| crystal | space group | system | theory | remark | result |
|---|---|---|---|---|---|
| Rh2O3 | R-3c | neutral rhodium vacancy, periodic cell with 40 atoms | HSEsol | - | theoretical E_LUMO − E_HOMO 1.073 eV; net spin magnetic moment per cell 3 μ_B; largest single-site spin moment (m_max) 0.357 μ_B |
| Ga2AlP3 | P3m1 | sulfur atom occupying a phosphorus lattice site (site 3 of 6), 5.56% S-doped | r2SCAN | - | theoretical E_LUMO − E_HOMO 0.000 eV |
| ordered Si0.5Ge0.5 | P1 | neutral silicon vacancy (site 3 of 6), periodic cell with 24 atoms | LDA | doubtful: the cell, or its vacuum, may be too small for this result | theoretical E_LUMO − E_HOMO 0.028 eV |
| Ga3As2Sb | Imm2 | S substituting for As, 25% S | PBE+D3(BJ) | - | theoretical E_LUMO − E_HOMO 0.000 eV |
| In2BSbAs2 | Cm | neutral B-on-Sb antisite, 30-atom cell | PBEsol | - | theoretical E_LUMO − E_HOMO 0.000 eV |
| wurtzite MgO | P63mc | N substituting for O, 2.78% N | HSE06 | - | theoretical E_LUMO − E_HOMO 2.614 eV; net spin magnetic moment per cell 1 μ_B; largest single-site spin moment (m_max) 0.535 μ_B |
| GeSiCSn | Pmn21 | neutral Sn vacancy, 32-atom cell | LDA | - | theoretical E_LUMO − E_HOMO 0.000 eV |
| In5GaN6 | P3m1 | - | WC | - | theoretical E_LUMO − E_HOMO 0.000 eV |
| ordered W0.5Mo0.5S1.5Te0.5 | P3m1 | phosphorus atom occupying a sulfur lattice site (site 5 of 6), 1 out of 18 | LDA | - | theoretical E_LUMO − E_HOMO 0.000 eV |
| ordered BiSbS1.5Se1.5 | Cm | chlorine atom occupying a selenium lattice site (site 1 of 3), 1 out of 9 | vdW-DF-cx | - | theoretical E_LUMO − E_HOMO 0.000 eV |
| ordered W0.5Mo0.5S1.5Se0.5 | P3m1 | rhenium atom occupying a molybdenum lattice site, 1 out of 4 | r2SCAN+D3(BJ) | - | theoretical E_LUMO − E_HOMO 0.000 eV |
| ordered In0.5Ga0.5P0.5As0.5 | P1 | neutral phosphorus vacancy (site 1 of 3), periodic cell with 24 atoms | r2SCAN+D3(BJ) | - | theoretical E_LUMO − E_HOMO 0.000 eV |
| MoCr2Ge6 | C222 | - | PBE | - | theoretical E_LUMO − E_HOMO 0.045 eV |
| InGaAlP3 | Cm | neutral P vacancy (next to 1 Al, 1 Ga and 2 In), under +1.6% of biaxial strain in the (100) plane (on the ordered crystal's own axes), 36-atom cell | PBEsol | - | theoretical E_LUMO − E_HOMO 0.000 eV |
| Hf3S4Se2 | P-3m1 | arsenic atom occupying a sulfur lattice site (site 1 of 2), 25% As-doped | rSCAN | - | theoretical E_LUMO − E_HOMO 0.000 eV |
| In6AsSb5 | P-4m2 | neutral indium vacancy (site 1 of 3), periodic cell with 24 atoms | LDA | - | theoretical E_LUMO − E_HOMO 0.000 eV |
| ordered GaAs0.5Sb0.5 | P3m1 | - | mBJ | - | theoretical E_LUMO − E_HOMO 0.032 eV |
| ordered InP0.2As0.8 | Cm | neutral indium vacancy (site 1 of 5), periodic cell with 30 atoms | r2SCAN | doubtful: the moment doesn't fit the electron count, so bands are partly filled on this k-mesh | theoretical E_LUMO − E_HOMO 0.000 eV |
| Sn6AlSi14Ge21 | Cm | - | PBEsol | - | theoretical E_LUMO − E_HOMO 0.000 eV |
| CuInSSe | Pmm2 | neutral copper vacancy, periodic cell with 32 atoms | PBEsol | - | theoretical E_LUMO − E_HOMO 0.000 eV |
| CaGaGeH | P3m1 | neutral hydrogen vacancy, periodic cell with 36 atoms | LAK | - | theoretical E_LUMO − E_HOMO 0.000 eV |
| AlBP2 | P3m1 | germanium atom occupying a boron lattice site (site 3 of 3), 1 out of 9 | PBE | - | theoretical E_LUMO − E_HOMO 0.000 eV |
| In3GaSe3S | P3m1 | As substituting for S, 1 in 4 | LDA | - | theoretical E_LUMO − E_HOMO 0.000 eV |
| SnPb3Se4 | Pm-3m | chlorine atom occupying a selenium lattice site (next to 6 Pb), 6.25% Cl-doped | PBEsol | - | theoretical E_LUMO − E_HOMO 0.000 eV |
| WMoSe4 | Pmma | neutral W interstitial, 24-atom cell | PBE | - | theoretical E_LUMO − E_HOMO 0.000 eV |
| K2TaSbO6 | P4/mmm | nitrogen atom occupying an oxygen lattice site (next to 1 Sb and 1 Ta), 16.7% N-doped | PBEsol | doubtful: the cell's symmetry or starting geometry may have kept it from a lower structure | theoretical E_LUMO − E_HOMO 0.000 eV |
| Cu2S | Cmcm | - | r2SCAN | - | theoretical E_LUMO − E_HOMO 0.000 eV |
| ordered Ge0.2Si0.8 | R-3m | magnesium atom occupying a silicon lattice site (site 4 of 4), 4.17% Mg-doped | PBEsol | doubtful: the moment doesn't fit the electron count, so bands are partly filled on this k-mesh | theoretical E_LUMO − E_HOMO 0.000 eV |
| WSeTe | P-6m2 | neutral tungsten self-interstitial, periodic cell with 24 atoms | LDA | - | theoretical E_LUMO − E_HOMO 0.000 eV |
| GaAlNP | P3m1 | lead atom occupying an aluminum lattice site (3-fold site), 1 out of 8 | HSE06 | - | theoretical E_LUMO − E_HOMO 0.197 eV; largest single-site spin moment (m_max) 0.127 μ_B |
| Mo4S3Se5 | P3m1 | neutral S vacancy (site 3 of 3), 36-atom cell | HSEsol | - | theoretical E_LUMO − E_HOMO 0.243 eV |
| Ga5As4Bi | Cm | - | PBE | - | theoretical E_LUMO − E_HOMO 0.000 eV |